Computed values

| crystal | symmetry | functional | result |
|---|---|---|---|
| Sb₂Se₂Te | R3m | r²SCAN+rVV10 | percent change of axes for 1 percent of volume (a) 0.16; percent change of axes for 1 percent of volume (c) 0.67 |
| VS | P63/mmc | r2SCAN | percent change of axes for 1 percent of volume (a) 0.40; percent change of axes for 1 percent of volume (c) 0.20 |
| CdMg₅S₆ | C2/m | r2SCAN | percent change of axes for 1 percent of volume (a) 0.33; percent change of axes for 1 percent of volume (b) 0.34; percent change of axes for 1 percent of volume (c) 0.33 |
| monoclinic MnMoO₆Sr₂ | - | r²SCAN+U | percent change of axes for 1 percent of volume (a) 0.29; percent change of axes for 1 percent of volume (b) 0.38; percent change of axes for 1 percent of volume (c) 0.31 |
| Sr6Te3Se2S | C2/m | r²SCAN+rVV10 | percent change of axes for 1 percent of volume (a) 0.34; percent change of axes for 1 percent of volume (b) 0.33; percent change of axes for 1 percent of volume (c) 0.33 |
| rutile germanium dioxide | P4₂/mnm | r2SCAN | percent change of axes for 1 percent of volume (a) 0.42; percent change of axes for 1 percent of volume (c) 0.15 |
| Mg₅O₆Zn | C2/m | r2SCAN | percent change of axes for 1 percent of volume (a) 0.33; percent change of axes for 1 percent of volume (b) 0.34; percent change of axes for 1 percent of volume (c) 0.33 |
| trirutile iron tellurate | - | r²SCAN+U | percent change of axes for 1 percent of volume (a) 0.40; percent change of axes for 1 percent of volume (c) 0.21 |
| hexagonal GaMnPt | - | r2SCAN | percent change of axes for 1 percent of volume (a) 0.24; percent change of axes for 1 percent of volume (c) 0.51 |
| ordered Mg₀.₅Zn₀.₅S | P4̄m2 | r2SCAN | percent change of axes for 1 percent of volume (a) 0.35; percent change of axes for 1 percent of volume (c) 0.31 |
| Co₂CuF₆ | P4₂/mnm | r²SCAN+U | percent change of axes for 1 percent of volume (a) 0.39; percent change of axes for 1 percent of volume (c) 0.22 |
| AlAs₃Ca₃ | Pnma | r2SCAN | percent change of axes for 1 percent of volume (a) 0.39; percent change of axes for 1 percent of volume (b) 0.22; percent change of axes for 1 percent of volume (c) 0.39 |